DFT results

bare β-Si3N4(0001), reaction Ti(NMe2)4 → Ti(NMe2)3* + NMe2* (dissociative adsorption), periodic cell with a 1.50 nm² cross section by r²SCAN+rVV10 -> saddle-point distance R(Ti···N) of the bond formed in the reaction 1.99 Å, saddle-point distance R(N···Si) of the bond formed in the reaction 1.75 Å, TS bond length of the scissile Ti-N bond 3.50 Å